DFT results

Crystal & Space group & Case & Theory & Remark & Result \\
\hline
1T-Ta$_2$CS$_2$ & - & r2SCAN lattice parameters and atomic positions & PBEsol & without dispersion, so weakly bound layers or chains may lie too far apart & areal ballistic conductance for transport normal to the (0001) plane 0.0729 ×10¹⁵ S/m²; areal ballistic conductance for transport normal to the (10$\bar{1}$0) plane 0.453 ×10¹⁵ S/m²; areal ballistic conductance for transport normal to the (11$\bar{2}$0) plane 0.458 ×10¹⁵ S/m²; areal ballistic conductance for transport normal to the (10$\bar{1}$1) plane 0.433 ×10¹⁵ S/m² \\
Mg$_2$Cu & Fddd & r²SCAN geometry, a < b < c setting & HSE06 & - & areal ballistic conductance for transport normal to the (111) plane 0.567 ×10¹⁵ S/m² \\
TaIr & Pmma & r2SCAN structure, axes b < c < a & r2SCAN & - & areal ballistic conductance for transport normal to the (001) plane 0.719 ×10¹⁵ S/m²; areal ballistic conductance for transport normal to the (100) plane 0.640 ×10¹⁵ S/m²; areal ballistic conductance for transport normal to the (010) plane 0.954 ×10¹⁵ S/m²; areal ballistic conductance for transport normal to the (110) plane 0.955 ×10¹⁵ S/m²; areal ballistic conductance for transport normal to the (101) plane 0.723 ×10¹⁵ S/m²; areal ballistic conductance for transport normal to the (011) plane 0.958 ×10¹⁵ S/m² \\
TaRhTe$_4$ & Pmn2$_1$ & r²SCAN geometry, a < b < c setting & HSE06 & without dispersion, so weakly bound layers or chains may lie too far apart; its Fermi surface is small, so slight doping could change this greatly; this method found a gap on its coarse mesh, which may be false & areal ballistic conductance for transport normal to the (111) plane 0.0387 ×10¹⁵ S/m² \\
SrTl$_2$ & P6$_3$/mmc & r2SCAN lattice parameters and atomic positions & r2SCAN & - & areal ballistic conductance for transport normal to the (0001) plane 0.152 ×10¹⁵ S/m²; areal ballistic conductance for transport normal to the (10$\bar{1}$0) plane 0.162 ×10¹⁵ S/m²; areal ballistic conductance for transport normal to the (11$\bar{2}$0) plane 0.164 ×10¹⁵ S/m²; areal ballistic conductance for transport normal to the (10$\bar{1}$1) plane 0.162 ×10¹⁵ S/m² \\
CaGa & Cmcm & DFT-r2SCAN optimised structure, a$_0$ < c$_0$ < b$_0$ & HSE06 & the lattice has imaginary phonons at 295 K in one or more functionals & areal ballistic conductance for transport normal to the (111) plane 0.475 ×10¹⁵ S/m² \\
fluorite-type PtGa$_2$ & Fm$\bar{3}$m & - & TASK & not checked against measurements & areal ballistic conductance for transport normal to the (001) plane 0.938 ×10¹⁵ S/m²; areal ballistic conductance for transport normal to the (110) plane 0.889 ×10¹⁵ S/m²; areal ballistic conductance for transport normal to the (111) plane 0.930 ×10¹⁵ S/m²; orientation-averaged ballistic conductance per unit area 0.918 ×10¹⁵ S/m² \\
CoPtO$_2$ & R$\bar{3}$m & r2SCAN lattice parameters and atomic positions & r2SCAN+SOC & - & areal ballistic conductance for transport normal to the (0001) plane 0.00829 ×10¹⁵ S/m²; areal ballistic conductance for transport normal to the (10$\bar{1}$0) plane 0.402 ×10¹⁵ S/m²; areal ballistic conductance for transport normal to the (11$\bar{2}$0) plane 0.440 ×10¹⁵ S/m²; areal ballistic conductance for transport normal to the (10$\bar{1}$1) plane 0.399 ×10¹⁵ S/m² \\
Cu$_2$Cd Laves phase & P6$_3$/mmc & - & TASK & not checked against measurements & areal ballistic conductance for transport normal to the (0001) plane 0.699 ×10¹⁵ S/m²; areal ballistic conductance for transport normal to the (10$\bar{1}$0) plane 0.804 ×10¹⁵ S/m²; areal ballistic conductance for transport normal to the (11$\bar{2}$0) plane 0.831 ×10¹⁵ S/m²; areal ballistic conductance for transport normal to the (10$\bar{1}$1) plane 0.793 ×10¹⁵ S/m²; orientation-averaged ballistic conductance per unit area 0.790 ×10¹⁵ S/m² \\
hcp Sr & P63/mmc & r2SCAN structure & PBEsol & - & areal ballistic conductance for transport normal to the (0001) plane 0.310 ×10¹⁵ S/m²; areal ballistic conductance for transport normal to the (10$\bar{1}$0) plane 0.188 ×10¹⁵ S/m²; areal ballistic conductance for transport normal to the (11$\bar{2}$0) plane 0.196 ×10¹⁵ S/m²; areal ballistic conductance for transport normal to the (10$\bar{1}$1) plane 0.245 ×10¹⁵ S/m² \\
LaPdCd & P$\bar{6}$2m & r2SCAN lattice parameters and atomic positions & HSE06 & - & areal ballistic conductance for transport normal to the (0001) plane 0.507 ×10¹⁵ S/m²; areal ballistic conductance for transport normal to the (10$\bar{1}$0) plane 0.322 ×10¹⁵ S/m²; areal ballistic conductance for transport normal to the (11$\bar{2}$0) plane 0.322 ×10¹⁵ S/m²; areal ballistic conductance for transport normal to the (10$\bar{1}$1) plane 0.483 ×10¹⁵ S/m² \\
Ta$_2$V$_3$Si & P6$_3$/mmc & r2SCAN lattice parameters and atomic positions & PBEsol & - & areal ballistic conductance for transport normal to the (0001) plane 0.710 ×10¹⁵ S/m²; areal ballistic conductance for transport normal to the (10$\bar{1}$0) plane 0.556 ×10¹⁵ S/m²; areal ballistic conductance for transport normal to the (11$\bar{2}$0) plane 0.570 ×10¹⁵ S/m²; areal ballistic conductance for transport normal to the (10$\bar{1}$1) plane 0.617 ×10¹⁵ S/m² \\
η-TiNi$_3$ & P6$_3$/mmc & r2SCAN lattice parameters and atomic positions & r2SCAN & - & areal ballistic conductance for transport normal to the (0001) plane 0.200 ×10¹⁵ S/m²; areal ballistic conductance for transport normal to the (10$\bar{1}$0) plane 0.132 ×10¹⁵ S/m²; areal ballistic conductance for transport normal to the (11$\bar{2}$0) plane 0.133 ×10¹⁵ S/m²; areal ballistic conductance for transport normal to the (10$\bar{1}$1) plane 0.149 ×10¹⁵ S/m² \\
BaGa$_2$H$_2$ & P$\bar{3}$m1 & r2SCAN lattice parameters and atomic positions & PBEsol & - & areal ballistic conductance for transport normal to the (0001) plane 0.0568 ×10¹⁵ S/m²; areal ballistic conductance for transport normal to the (10$\bar{1}$0) plane 0.0682 ×10¹⁵ S/m²; areal ballistic conductance for transport normal to the (11$\bar{2}$0) plane 0.0673 ×10¹⁵ S/m²; areal ballistic conductance for transport normal to the (10$\bar{1}$1) plane 0.0629 ×10¹⁵ S/m² \\
Sc$_4$Ir$_7$Ge$_6$ & Im$\bar{3}$m & r2SCAN lattice parameters and atomic positions & LAK & - & areal ballistic conductance for transport normal to the (001) plane 0.283 ×10¹⁵ S/m²; areal ballistic conductance for transport normal to the (110) plane 0.304 ×10¹⁵ S/m²; areal ballistic conductance for transport normal to the (111) plane 0.310 ×10¹⁵ S/m² \\
ZrCd & P4/nmm & r2SCAN lattice parameters and atomic positions & PBEsol & - & areal ballistic conductance for transport normal to the (001) plane 0.369 ×10¹⁵ S/m²; areal ballistic conductance for transport normal to the (100) plane 0.607 ×10¹⁵ S/m²; areal ballistic conductance for transport normal to the (110) plane 0.636 ×10¹⁵ S/m²; areal ballistic conductance for transport normal to the (101) plane 0.597 ×10¹⁵ S/m²; areal ballistic conductance for transport normal to the (111) plane 0.633 ×10¹⁵ S/m² \\
YReB$_4$ & Pbam & r²SCAN meta-GGA geometry, axes labelled b, a, c from longest to shortest & PBEsol & - & areal ballistic conductance for transport normal to the (001) plane 0.308 ×10¹⁵ S/m²; areal ballistic conductance for transport normal to the (100) plane 0.341 ×10¹⁵ S/m²; areal ballistic conductance for transport normal to the (010) plane 0.235 ×10¹⁵ S/m²; areal ballistic conductance for transport normal to the (110) plane 0.327 ×10¹⁵ S/m²; areal ballistic conductance for transport normal to the (101) plane 0.334 ×10¹⁵ S/m²; areal ballistic conductance for transport normal to the (011) plane 0.302 ×10¹⁵ S/m² \\
Sc3TlC & Pm-3m & r2SCAN structure & LAK & its Fermi surface is small, so slight doping could change this greatly & areal ballistic conductance for transport normal to the (001) plane 0.0263 ×10¹⁵ S/m²; areal ballistic conductance for transport normal to the (110) plane 0.0236 ×10¹⁵ S/m²; areal ballistic conductance for transport normal to the (111) plane 0.0243 ×10¹⁵ S/m² \\
PdTeI & P4$_2$/mmc & r2SCAN lattice parameters and atomic positions & r2SCAN & without dispersion, so weakly bound layers or chains may lie too far apart & areal ballistic conductance for transport normal to the (001) plane 0.505 ×10¹⁵ S/m²; areal ballistic conductance for transport normal to the (100) plane 0.0633 ×10¹⁵ S/m²; areal ballistic conductance for transport normal to the (110) plane 0.0642 ×10¹⁵ S/m²; areal ballistic conductance for transport normal to the (101) plane 0.419 ×10¹⁵ S/m²; areal ballistic conductance for transport normal to the (111) plane 0.366 ×10¹⁵ S/m² \\
TaRuTe$_4$ & Pmn2$_1$ & r²SCAN geometry, a < b < c setting & PBEsol & without dispersion, so weakly bound layers or chains may lie too far apart & areal ballistic conductance for transport normal to the (111) plane 0.226 ×10¹⁵ S/m² \\
Mg2Ga5 & I4/mmm & r2SCAN structure & LAK & - & areal ballistic conductance for transport normal to the (001) plane 0.286 ×10¹⁵ S/m²; areal ballistic conductance for transport normal to the (100) plane 0.422 ×10¹⁵ S/m²; areal ballistic conductance for transport normal to the (110) plane 0.413 ×10¹⁵ S/m²; areal ballistic conductance for transport normal to the (101) plane 0.349 ×10¹⁵ S/m²; areal ballistic conductance for transport normal to the (111) plane 0.370 ×10¹⁵ S/m² \\
La2CCl & R-3m & r2SCAN structure & HSE06 & - & areal ballistic conductance for transport normal to the (0001) plane 0.170 ×10¹⁵ S/m²; areal ballistic conductance for transport normal to the (10$\bar{1}$0) plane 0.418 ×10¹⁵ S/m²; areal ballistic conductance for transport normal to the (11$\bar{2}$0) plane 0.424 ×10¹⁵ S/m²; areal ballistic conductance for transport normal to the (10$\bar{1}$1) plane 0.414 ×10¹⁵ S/m² \\
ScRu$_3$C & Pm$\bar{3}$m & r2SCAN lattice parameters and atomic positions & r2SCAN & - & areal ballistic conductance for transport normal to the (001) plane 0.615 ×10¹⁵ S/m²; areal ballistic conductance for transport normal to the (110) plane 0.556 ×10¹⁵ S/m²; areal ballistic conductance for transport normal to the (111) plane 0.560 ×10¹⁵ S/m² \\
BaIr$_2$B$_2$ & I4/mmm & r2SCAN lattice parameters and atomic positions & PBEsol & - & areal ballistic conductance for transport normal to the (001) plane 0.213 ×10¹⁵ S/m²; areal ballistic conductance for transport normal to the (100) plane 0.301 ×10¹⁵ S/m²; areal ballistic conductance for transport normal to the (110) plane 0.319 ×10¹⁵ S/m²; areal ballistic conductance for transport normal to the (101) plane 0.296 ×10¹⁵ S/m²; areal ballistic conductance for transport normal to the (111) plane 0.315 ×10¹⁵ S/m² \\